DFT results

Task: estimate the PBE0-D3(BJ)//ωB97X-D3(BJ) result for O atom elimination from Mo(O)HCl upon gas-phase electron capture to leave the MoHCl⁻ anion (remark: not checked against measurements).
Answer: thermochemical threshold at 0 K 4.63 eV

Task: estimate the r2SCAN-D4//ωB97X-D3(BJ) result for H atom elimination from Zr(O)H2 upon gas-phase electron capture to leave the Zr(O)H⁻ anion (remark: not checked against measurements).
Answer: thermochemical threshold at 0 K 1.70 eV

Q: What does CCSD(T)//ωB97X-D3(BJ) give for the gas-phase dissociative ionization e⁻ + SiMe(NCO) → SiMe + NCO⁺ + 2 e⁻ (remark: not checked against measurements)?
A: The thermochemical threshold at 0 K is 16.49 eV.

Q: What does ωB97M-V//ωB97X-D3(BJ) give for the gas-phase dissociative electron attachment e⁻ + Te(NH2)(NEtMe) → Te(NEtMe) + NH2⁻ (remark: not checked against measurements)?
A: The thermochemical threshold at 0 K is 1.54 eV.

Q: What does PBE0-D3(BJ)//ωB97X-D3(BJ) give for the gas-phase dissociative electron attachment e⁻ + MoO2Cl(OMe) → MoO2Cl⁻ + OCH3 (remark: not checked against measurements; a ground state's spin is unsure)?
A: The thermochemical threshold at 0 K is 1.58 eV.

Task: estimate the ωB97M-V//ωB97X-D3(BJ) result for the gas-phase ion-pair formation e⁻ + GeF2(NH2)2 → GeF2(NH2)⁺ + NH2⁻ + e⁻ (remark: not checked against measurements).
Answer: thermochemical threshold at 0 K 11.61 eV

Task: estimate the r2SCAN-D4//ωB97X-D3(BJ) result for the gas-phase dissociative ionization e⁻ + AlMeI → AlMe⁺ + I + 2 e⁻ (remark: not checked against measurements).
Answer: thermochemical threshold at 0 K 10.06 eV

Task: estimate the CCSD(T)//ωB97X-D3(BJ) result for Br atom elimination from ZnBr2 upon gas-phase electron capture to leave the ZnBr⁻ anion (remark: not checked against measurements).
Answer: thermochemical threshold at 0 K 1.67 eV

Q: What does ωB97M-V//ωB97X-D3(BJ) give for the gas-phase dissociative electron attachment e⁻ + Si(vinyl)F → SiF⁻ + C2H3 (remark: not checked against measurements)?
A: The thermochemical threshold at 0 K is 2.98 eV.

Q: What does ωB97M-V//ωB97X-D3(BJ) give for the electron-induced dipolar dissociation of gaseous InFBr into Br⁻ and InF⁺ (remark: not checked against measurements)?
A: The thermochemical threshold at 0 K is 7.97 eV.

Q: What does ωB97M-V//ωB97X-D3(BJ) give for the reaction MoF2Cl2(g) + e⁻ → MoFCl2⁺(g) + F(g) + 2e⁻ (remark: not checked against measurements)?
A: The thermochemical threshold at 0 K is 13.73 eV.

Q: What does PBE0-D3(BJ)//ωB97X-D3(BJ) give for the gas-phase dissociative ionization e⁻ + BCl2(OiPr) → BCl(OiPr)⁺ + Cl + 2 e⁻ (remark: not checked against measurements)?
A: The thermochemical threshold at 0 K is 11.42 eV.

Q: What does B2GP-PLYP-D3(BJ)//ωB97X-D3(BJ) give for electron-impact production of Br⁺ from gaseous BBr with neutral B and 2 free electrons in the final state (remark: not checked against measurements)?
A: The thermochemical threshold at 0 K is 15.94 eV.

Task: estimate the r2SCAN-D4//ωB97X-D3(BJ) result for the gas-phase ion-pair formation e⁻ + Co(CO)2(NO)(OH2) → Co(CO)(NO)(OH2)⁻ (as loosely held pieces) + CO⁺ + e⁻ (remark: not checked against measurements).
Answer: thermochemical threshold at 0 K 14.42 eV

Q: What does B2GP-PLYP-D3(BJ)//ωB97X-D3(BJ) give for H atom elimination from CHFClI upon gas-phase electron capture to leave the CFClI⁻ anion (remark: not checked against measurements)?
A: The thermochemical threshold at 0 K is 1.75 eV.

Task: estimate the B2GP-PLYP-D3(BJ)//ωB97X-D3(BJ) result for the gas-phase dissociative electron attachment e⁻ + ZnH(OtBu) → ZnH + OtBu⁻ (remark: not checked against measurements).
Answer: thermochemical threshold at 0 K 2.08 eV

Q: What does B2GP-PLYP-D3(BJ)//ωB97X-D3(BJ) give for the gas-phase dissociative ionization e⁻ + AlI3 → AlI2⁺ + I + 2 e⁻ (remark: not checked against measurements)?
A: The thermochemical threshold at 0 K is 10.44 eV.

Task: estimate the PBE0-D3(BJ)//ωB97X-D3(BJ) result for the gas-phase dissociative ionization e⁻ + C3F3 → CFCCF + F⁺ + 2 e⁻ (parent molecule: trifluoropropargyl radical) (remark: not checked against measurements; a ground state's spin is unsure).
Answer: thermochemical threshold at 0 K 22.36 eV

Task: estimate the CCSD(T)//ωB97X-D3(BJ) result for the gas-phase dissociative ionization e⁻ + LaMe2 → LaMe + CH3⁺ + 2 e⁻ (remark: not checked against measurements).
Answer: thermochemical threshold at 0 K 12.20 eV

Task: estimate the CCSD(T)//ωB97X-D3(BJ) result for gas-phase negative ion formation via e⁻ + GaCl2(OH2) → GaCl(OH2) + Cl⁻ (remark: not checked against measurements).
Answer: thermochemical threshold at 0 K -1.25 eV

Q: What does PBE0-D3(BJ)//ωB97X-D3(BJ) give for Cl atom elimination from GaCl(OH)2 upon gas-phase electron capture to leave the Ga(OH)2⁻ anion (remark: not checked against measurements)?
A: The thermochemical threshold at 0 K is 2.27 eV.

Task: estimate the ωB97M-V//ωB97X-D3(BJ) result for the gas-phase ion-pair formation e⁻ + B(OMe)2 → B(OMe)⁺ + OCH3⁻ + e⁻ (remark: not checked against measurements).
Answer: thermochemical threshold at 0 K 11.04 eV

Task: estimate the CCSD(T)//ωB97X-D3(BJ) result for the gas-phase dissociative electron attachment e⁻ + ZnH(OtBu) → ZnH⁻ + OtBu (remark: not checked against measurements).
Answer: thermochemical threshold at 0 K 3.26 eV

Q: What does PBE0-D3(BJ)//ωB97X-D3(BJ) give for the gas-phase electron-impact dissociative ionization Sn(GeH3)Cl3 + e⁻ → GeH3⁺ + SnCl3 + 2e⁻ (remark: not checked against measurements)?
A: The thermochemical threshold at 0 K is 10.62 eV.